Simulation summary

Calculations on Hf2S3Te in P3m1, No. 156 with r2SCAN+D3(BJ) yield a calculated Eg of 0.00 eV.
With GFN1-xTB (tight binding), we obtain for Ag7Cu in P4/mmm, No. 123 (ε_biax = +2% in the (110) plane) a strain energy Es of 3.966 meV/atom and an average in-plane stress (tensile positive) of 1.428 GPa.
With HSEsol, we obtain for LaCr4Se8 in R-3m (spins ferromagnetic) a calculated Eg of 0.00 eV.
With HSE, we obtain for CoRu5Sn6 in C2/m (-1.2% biaxial strain in the (001) plane) (remark: doubtful: the reference from which the result counts may be unsound) a strain energy Es of -18.72 meV/atom.
With PET-MAD-S 1.6 (machine-learned potential), we obtain for CaWS4 in P2/c, No. 13 a bulk modulus K of 52 GPa.
Calculations on GeSnSTe in R3m, No. 160 (sheared by +3.6% between the [11-20] and [0001] axes) with mBJ yield a calculated Eg of 0.57 eV.
With PET-OMat-S (machine-learned potential), we obtain for BaMgZn2 in R3m, No. 160 (ε_[0001] = +1%, uniaxial) an atomic volume of 28.3 Å^3/atom.
With PBEsol+SOC, we obtain for TiVPb2S8 in P-3m1 (on the lattice of TiVSn2S8) a DOS near EF (about ±0.4 eV) of 0.390 states/eV per atom, a highest spin magnetic moment among all atomic sites of 1.121 μ_B and a largest magnitude of the atomic orbital moment μL of 0.015 μ_B.
With BEEF-vdW, we obtain for TiGeO4 in I-4, No. 82 (ε_biax = -0.75% in the (001) plane) (remark: doubtful) a hole conductivity effective mass (directional harmonic mean) of 3.214 mₑ.
With GGA-PBEsol, we obtain for ScCu2O4 in I41/a, No. 88 an E_f of -1.66 eV per atom.
Calculations on ScAuSn in P63/mmc, No. 194 with HSE yield a calculated Eg of 0.00 eV.
With r²SCAN, we obtain for Y2Hg2In in P4/mbm a DOS near EF (about ±0.2 eV) of 0.572 states/eV per atom.